Simulation summary

With DFT-r2SCAN, we obtain for rhombohedral LaCo3 [#166] an average QTAIM atomic volume of La of 23.8 Å^3 and an average QTAIM atomic volume of Co of 16.2 Å^3.
Calculations on rhombohedral Ba4YPd3O12 [#166] with DFT-r2SCAN yield an average QTAIM atomic volume of Ba of 23.4 Å^3, an average QTAIM atomic volume of Y of 11.4 Å^3, an average QTAIM atomic volume of Pd of 10.4 Å^3 and an average QTAIM atomic volume of O of 13.2 Å^3.
Calculations on monoclinic NiS6F2 [#12] with r2SCAN+rVV10 yield an average QTAIM atomic volume of Ni of 10.5 Å^3, an average QTAIM atomic volume of S of 19.5 Å^3 and an average QTAIM atomic volume of F of 14.0 Å^3.
With DFT-r2SCAN, we obtain for hexagonal FeNb4Se8 [#194] an average QTAIM atomic volume of Fe of 11.5 Å^3, an average QTAIM atomic volume of Nb of 14.3 Å^3 and an average QTAIM atomic volume of Se of 25.3 Å^3.